Calculated properties

revPBE gives Hf3NbO8 (P2/m) (remark: doubtful: it includes the strain energy of another functional's geometry) a ΔH_f of -3.1 eV/atom.